formula & symmetry & method & remark & result \\
\hline
Sn$_{2}$GaAg & P4/mmm & PBEsol & - & minimum optical phonon frequency ω$_{min}$ at the Γ point (imaginary modes negative) 42.07 cm^-1 \\
Ti3AuN & P63/mmc & PBEsol & without LO-TO splitting & ω$_{max}$(Γ) 800 cm^-1 \\